orthorhombic Pmc2₁ MgZnO2 with Si at 1.3×10²¹ cm⁻³ on 6.25% of Zn sites (long-range-ordered alloy, regularly spaced neutral dopants, constrained to the pristine r2SCAN cell, no SO coupling) was studied in r2SCAN (remark: the same calculation in HSE06 missed its lab check), where its Fermi level position above the VBM equals 4.077 eV, its optical band gap widening equals 1.444 eV, its m*_opt (electrons) equals 0.609 mₑ and its unscreened free-carrier plasma energy equals 2.45 eV.
cubic BN (F-43m) containing 2.7×10²¹ cm⁻³ substitutional Si on B sites (3.12% site fraction) (periodically doped with neutral impurities, r2SCAN cell parameters from before doping, excluding SOC) was studied in r2SCAN (remark: the same calculation in HSE06 missed its lab check), where its Fermi level position above the VBM equals 5.538 eV, its m*_opt (electrons) equals 0.448 mₑ and its unscreened free-carrier plasma energy equals 2.86 eV.